Computed values

1. N4 Pb1 Si3 Ti8 (R-3m, #166): DFT (PBEsol) N(E) within ~0.4 eV of EF 0.692 states/eV per atom, polycrystalline shear modulus in the Voigt-Reuss-Hill approximation 44.32 GPa, modulus of elasticity (Hill average) 122.5 GPa, stiffness matrix element C11 252.3 GPa, stiffness matrix element C12 133.9 GPa, stiffness matrix element C13 116.8 GPa
2. MgScZn3 (P21/m), neutral Zn vacancy (9-fold site), 40-atom cell: r2SCAN meta-GGA N(E) within ~0.4 eV of EF 0.485 states/eV per atom